{"formula": "WPt12Al3", "sg": "P4/mmm", "xc": "r²SCAN", "orbital-resolved DOS at EF for W 5d (eV⁻¹ per W atom)": 1.17, "orbital-resolved DOS at EF for Pt 5d (eV⁻¹ per Pt atom)": 0.50, "orbital-resolved DOS at EF for Al 3p (eV⁻¹ per Al atom)": 0.087}
{"formula": "La2Ag2Al3", "sg": "Cmcm", "xc": "r²SCAN", "orbital-resolved DOS at EF for La 5d (eV⁻¹ per La atom)": 1.01, "orbital-resolved DOS at EF for La 4f (eV⁻¹ per La atom)": 0.080, "orbital-resolved DOS at EF for Ag 4d (eV⁻¹ per Ag atom)": 0.10, "orbital-resolved DOS at EF for Al 3p (eV⁻¹ per Al atom)": 0.71}
{"formula": "Y3RhIn5", "sg": "P-62m", "xc": "r²SCAN", "orbital-resolved DOS at EF for Y 4d (eV⁻¹ per Y atom)": 0.45, "orbital-resolved DOS at EF for Rh 4d (eV⁻¹ per Rh atom)": 0.23, "orbital-resolved DOS at EF for In 5s (eV⁻¹ per In atom)": 0.022, "orbital-resolved DOS at EF for In 5p (eV⁻¹ per In atom)": 0.21}
{"formula": "YbCo2Ge2", "sg": "I4/mmm", "xc": "r²SCAN", "orbital-resolved DOS at EF for Yb 5d (eV⁻¹ per Yb atom)": 0.31, "orbital-resolved DOS at EF for Yb 4f (eV⁻¹ per Yb atom)": 1.32, "orbital-resolved DOS at EF for Co 3d (eV⁻¹ per Co atom)": 0.50, "orbital-resolved DOS at EF for Ge 4s (eV⁻¹ per Ge atom)": 0.020, "orbital-resolved DOS at EF for Ge 4p (eV⁻¹ per Ge atom)": 0.16}
{"formula": "SrNi4P2", "sg": "R-3m", "xc": "r²SCAN", "orbital-resolved DOS at EF for Sr 4d (eV⁻¹ per Sr atom)": 0.33, "orbital-resolved DOS at EF for Ni 3d (eV⁻¹ per Ni atom)": 0.63, "orbital-resolved DOS at EF for P 3p (eV⁻¹ per P atom)": 0.34}
{"formula": "LaCu5", "sg": "F-43m", "xc": "r²SCAN", "orbital-resolved DOS at EF for La 5d (eV⁻¹ per La atom)": 0.72, "orbital-resolved DOS at EF for La 4f (eV⁻¹ per La atom)": 0.085, "orbital-resolved DOS at EF for Cu 3d (eV⁻¹ per Cu atom)": 0.10}
{"formula": "LaCoSi", "sg": "P4/nmm", "xc": "r2SCAN+rVV10", "orbital-resolved DOS at EF for La 5d (eV⁻¹ per La atom)": 0.32, "orbital-resolved DOS at EF for La 4f (eV⁻¹ per La atom)": 0.036, "orbital-resolved DOS at EF for Co 3d (eV⁻¹ per Co atom)": 0.28, "orbital-resolved DOS at EF for Si 3p (eV⁻¹ per Si atom)": 0.18}
{"formula": "Mg3Ni2Si4", "sg": "C2/m", "xc": "r²SCAN", "orbital-resolved DOS at EF for Ni 3d (eV⁻¹ per Ni atom)": 0.45, "orbital-resolved DOS at EF for Si 3p (eV⁻¹ per Si atom)": 0.44}